MgZn2WN4 (I-42m) / r2SCAN meta-GGA (remark: signs depend on the cell's orientation) / e14 coefficient: -0.24 C/m² / e36 coefficient: -0.52 C/m²
monoclinic ordered ZnSnSb0.5P1.5 (C2) / r²SCAN+rVV10 and r²SCAN (remark: signs depend on the cell's orientation) / e34 coefficient: 0.02 C/m² / e36 coefficient: 0.03 C/m²
trigonal Ga3Ca3SbSi2O14 (P321) / r2SCAN meta-GGA (remark: signs depend on the cell's orientation) / e11 coefficient: -0.32 C/m² / e14 coefficient: 1.13 C/m²
Y3ScO6 (Cmc21) / r2SCAN meta-GGA (remark: signs depend on the cell's orientation) / e15 coefficient: 0.07 C/m² / e24 coefficient: 0.37 C/m² / e31 coefficient: -0.26 C/m² / e32 coefficient: 0.21 C/m² / e33 coefficient: -0.19 C/m²
monoclinic Zn4SiS6 (Cc) / r2SCAN meta-GGA (remark: signs depend on the cell's orientation) / e11 coefficient: -0.13 C/m² / e12 coefficient: -0.01 C/m² / e13 coefficient: 0.07 C/m² / e15 coefficient: -0.05 C/m² / e24 coefficient: -0.09 C/m² / e26 coefficient: 0.10 C/m²
orthorhombic Ti3GeO8 (C222) / r2SCAN meta-GGA (remark: signs depend on the cell's orientation) / e14 coefficient: 0.01 C/m² / e25 coefficient: 0.60 C/m² / e36 coefficient: 0.18 C/m²
tetragonal BeZnO2 (I-42d) / r2SCAN meta-GGA (remark: signs depend on the cell's orientation) / e14 coefficient: 0.50 C/m² / e36 coefficient: 0.69 C/m²
CdMoTeO6 (P-421m) / r²SCAN+rVV10 and r²SCAN (remark: signs depend on the cell's orientation) / e14 coefficient: -0.70 C/m² / e36 coefficient: -0.26 C/m²
monoclinic Ga3AsSe3 (Cm) / r²SCAN+rVV10 and r²SCAN (remark: signs depend on the cell's orientation) / e31 coefficient: 0.07 C/m² / e32 coefficient: 0.13 C/m² / e33 coefficient: 0.04 C/m² / e35 coefficient: -0.02 C/m²
MgAgSb (I-4c2) / r2SCAN meta-GGA (remark: signs depend on the cell's orientation) / e15 coefficient: 0.22 C/m² / e31 coefficient: 0.23 C/m²
monoclinic Nb2Si2O12S (Cc) / r2SCAN meta-GGA (remark: signs depend on the cell's orientation) / e31 coefficient: -0.06 C/m² / e32 coefficient: -0.10 C/m² / e33 coefficient: -0.07 C/m² / e35 coefficient: 0.08 C/m²
monoclinic AsOF (P21) / r²SCAN+rVV10 and r²SCAN (remark: signs depend on the cell's orientation) / e34 coefficient: -0.35 C/m² / e36 coefficient: 0.12 C/m²
AgScSeS (R3m) / r2SCAN meta-GGA (remark: signs depend on the cell's orientation) / e15 coefficient: 0.25 C/m² / e22 coefficient: -0.28 C/m² / e31 coefficient: 0.10 C/m² / e33 coefficient: -0.33 C/m²
NaSbP2S6 (P21) / r2SCAN meta-GGA (remark: signs depend on the cell's orientation) / e14 coefficient: 0.15 C/m² / e16 coefficient: -0.20 C/m² / e21 coefficient: -0.25 C/m² / e22 coefficient: -0.52 C/m² / e23 coefficient: -0.28 C/m² / e25 coefficient: 0.09 C/m²
orthorhombic La2O4 (Amm2) / r2SCAN meta-GGA (remark: signs depend on the cell's orientation) / e15 coefficient: 0.43 C/m² / e24 coefficient: 0.63 C/m² / e31 coefficient: 0.61 C/m² / e32 coefficient: 0.64 C/m² / e33 coefficient: 0.55 C/m²
wurtzite LaN (P63mc) / r2SCAN meta-GGA (remark: signs depend on the cell's orientation) / e15 coefficient: -0.12 C/m² / e31 coefficient: -0.15 C/m² / e33 coefficient: 1.99 C/m²
rhombohedral Bi2Ge2Te5 (R3m) / r²SCAN+rVV10 and r²SCAN (remark: signs depend on the cell's orientation) / e15 coefficient: -0.01 C/m² / e22 coefficient: -0.60 C/m² / e31 coefficient: 0.07 C/m² / e33 coefficient: -0.74 C/m²
monoclinic ZnMg2S3 (Cc) / r2SCAN meta-GGA (remark: signs depend on the cell's orientation) / e31 coefficient: 0.15 C/m² / e32 coefficient: 0.16 C/m² / e33 coefficient: -0.30 C/m² / e35 coefficient: -0.01 C/m²
alpha-WLa2O6 / r2SCAN meta-GGA (remark: signs depend on the cell's orientation) / e15 coefficient: 0.23 C/m² / e24 coefficient: -0.10 C/m² / e31 coefficient: 0.48 C/m² / e32 coefficient: 0.41 C/m² / e33 coefficient: -0.08 C/m²
In2Te3 (Imm2) / r²SCAN+rVV10 and r²SCAN (remark: signs depend on the cell's orientation) / e15 coefficient: -0.06 C/m² / e24 coefficient: 0.24 C/m² / e31 coefficient: -0.02 C/m² / e32 coefficient: 0.23 C/m² / e33 coefficient: 0.13 C/m²
tetragonal SnGa4Sb2Te (I-42m) / r²SCAN+rVV10 and r²SCAN (remark: signs depend on the cell's orientation) / e14 coefficient: 0.30 C/m² / e36 coefficient: 0.29 C/m²
rhombohedral ScBiSe3 (R3m) / r²SCAN+rVV10 and r²SCAN (remark: signs depend on the cell's orientation) / e15 coefficient: 0.31 C/m² / e22 coefficient: 0.71 C/m² / e31 coefficient: 0.47 C/m² / e33 coefficient: 0.67 C/m²
InAl2P3 (Cc) / r2SCAN meta-GGA (remark: signs depend on the cell's orientation) / e11 coefficient: -0.03 C/m² / e12 coefficient: 0.02 C/m² / e13 coefficient: 0.01 C/m² / e15 coefficient: -0.01 C/m² / e24 coefficient: -0.02 C/m² / e26 coefficient: 0.03 C/m²
monoclinic C5H4MgN2O5 (P21) / r²SCAN+rVV10 and r²SCAN (remark: signs depend on the cell's orientation) / e34 coefficient: -0.01 C/m² / e36 coefficient: -0.02 C/m²
tetragonal Ga5AgSe4S4 (P-42m) / r2SCAN meta-GGA (remark: signs depend on the cell's orientation) / e14 coefficient: 0.08 C/m² / e36 coefficient: 0.13 C/m²
CdZnTe2 (R3m) / r²SCAN+rVV10 and r²SCAN (remark: signs depend on the cell's orientation) / e15 coefficient: -0.02 C/m² / e22 coefficient: 0.00 C/m² / e31 coefficient: -0.02 C/m² / e33 coefficient: 0.03 C/m²
monoclinic ordered SnSe1.5S0.5 (Pm) / r²SCAN+rVV10 and r²SCAN (remark: signs depend on the cell's orientation) / e11 coefficient: -0.03 C/m² / e12 coefficient: 0.00 C/m² / e13 coefficient: 0.00 C/m² / e15 coefficient: 0.00 C/m² / e24 coefficient: -0.08 C/m² / e26 coefficient: -0.02 C/m²
triclinic Ti3MgLa2Ca2O12 (P1) / r2SCAN meta-GGA (remark: signs depend on the cell's orientation) / e31 coefficient: -0.25 C/m² / e32 coefficient: 0.08 C/m² / e33 coefficient: 0.65 C/m² / e34 coefficient: 0.37 C/m² / e35 coefficient: 0.93 C/m² / e36 coefficient: 0.04 C/m²
orthorhombic Be4Si2O9H2 (Cmc21) / r2SCAN meta-GGA (remark: signs depend on the cell's orientation) / e15 coefficient: 0.02 C/m² / e24 coefficient: 0.09 C/m² / e31 coefficient: 0.21 C/m² / e32 coefficient: 0.33 C/m² / e33 coefficient: 0.64 C/m²
shimazakiite-4O (Ca2B2O5) / r2SCAN meta-GGA (remark: signs depend on the cell's orientation) / e14 coefficient: -0.03 C/m² / e25 coefficient: 0.16 C/m² / e36 coefficient: 0.05 C/m²
triclinic Ga2ZnTe2Se2 (P1) / r²SCAN+rVV10 and r²SCAN (remark: signs depend on the cell's orientation) / e21 coefficient: -0.01 C/m² / e22 coefficient: 0.02 C/m² / e23 coefficient: 0.01 C/m² / e24 coefficient: -0.04 C/m² / e25 coefficient: -0.05 C/m² / e26 coefficient: 0.02 C/m²
monoclinic C5H12CdCl3N (Cc) / r²SCAN+rVV10 and r²SCAN (remark: signs depend on the cell's orientation) / e31 coefficient: -0.02 C/m² / e32 coefficient: 0.01 C/m² / e33 coefficient: -0.13 C/m² / e35 coefficient: -0.04 C/m²